Formula & Case & Method & Remark & Result \\
\hline
interstitial oxygen near the interface between amorphous SiO2 and the underlying amorphous InGaZnO4 & 5.7 Å into the amorphous InGaZnO4 from interface 1, bonded to 1 In + 1 O + 1 Zn at charge +2, bonded to 2 Ga + 1 In + 1 Zn at charge -2 & HSE06 & one site in one model; a metastable level; includes a wider rearrangement of the stack; the defect moves or rebonds away from this site; not converged with the cell's size; its depth differs with its charge; this method missed its lab check & trap energy E_T − E_V for the -1/-2 transition, with respect to the a-InGaZnO4 valence band 1.44 eV; CTL (-1/-2) depth below the a-InGaZnO4 CBM 1.18 eV; trap energy E_T − E_V for the -1/-2 transition, with respect to the a-SiO2 valence band 2.62 eV; CTL (-1/-2) depth below the a-SiO2 CBM 4.85 eV \\
O vacancy with added SH near the interface of amorphous Al2O3 on amorphous InGaZnO4 & 0.2 Å into the amorphous InGaZnO4 from interface 1 & TASK & one site in one model; a metastable level in HSE06; the passivant doesn't stay bonded at the defect; an unsure charge correction; its depth differs with its charge; the same calculation in HSE06 missed its lab check & trap energy E_T − E_V for the +5/+4 transition, with respect to the a-InGaZnO4 valence band 1.39 eV \\